{"compound": "HgZnAsI", "space_group": "P3m1", "method": "PBE+D3(BJ)", "lowest zone-centre optic mode frequency (negative when imaginary) [cm⁻¹]": 17.45}
{"compound": "Ta6AlSiC4", "space_group": "P-6m2", "method": "DFT-PBEsol", "density ρ [g/cm3]": 12.77, "average nearest-neighbor distance [angstrom]": 2.280, "cell parameter a [angstrom]": 3.098, "unit cell dimension c [angstrom]": 18.60, "mean distance between the Ta site and its first-shell neighbors [angstrom]": 2.196}
{"compound": "AlBAs2", "space_group": "I2_12_12_1", "system": "-3% [001] uniaxial strain, lateral dimensions fixed", "method": "HSE06@PBE", "calculated VBM–CBM gap [eV]": 1.2}
{"compound": "SnS2", "system": "sheet, strained +3% along both in-plane axes", "method": "PBE+D3(BJ)", "remark": "without LO-TO splitting", "highest-frequency Γ mode without LO–TO splitting [cm⁻¹]": 338}